Calculated properties

compound & symmetry & functional & result & expt. \\
\hline
Pd3Sb & Cmcm & r2SCAN & density 11.19 g/cm³; energy above competing phases 24 meV/atom; cohesive energy 4.11 eV/atom; states at Fermi level 0.52 per eV per atom & - \\
Au2Ba & Pnma & PBE & density 9.32 g/cm³; energy above competing phases 147 meV/atom; cohesive energy 3.27 eV/atom; states at Fermi level 0.11 per eV per atom & - \\
BaPbSiO3(SeO3) & P1 & r2SCAN & density 5.49 g/cm³; energy above competing phases 26 meV/atom & - \\
GeO2 & P-3m1 & r2SCAN+rVV10 & density 5.38 g/cm³; energy above competing phases 192 meV/atom; cohesive energy 4.96 eV/atom & GeO2 (phase not stated): cohesive energy 5.01 eV per atom (heats of formation); GeO2 (α): density 6.239 g/cm³ \\